Computed values

[HSE12s] TaPd intermetallic (P4/nmm, tetragonal), Au_Pd, 1 in every 16 substituted: mean density of states in a window of roughly ±0.4 eV centred on EF = 0.457 states/eV per atom
[HSE12s] CaIrO3 (calcium iridium oxide) (Cmcm, orthorhombic), Al_Ir, 1 in every 6 substituted: mean density of states in a window of roughly ±0.4 eV centred on EF = 0.184 states/eV per atom
[r2SCAN meta-GGA] SnB2TiO6 (R-3), Bi substituting for Ti, 1 in 4: total spin moment per cell = 1 μ_B, largest on-site spin moment = 0.212 μ_B
[DFT (PBEsol)] Ba2YHfO6 (barium yttrium hafnium oxide) (Fm-3m, cubic), V_O^{0}, 40 atoms/cell: mean density of states in a window of roughly ±0.4 eV centred on EF = 0.598 states/eV per atom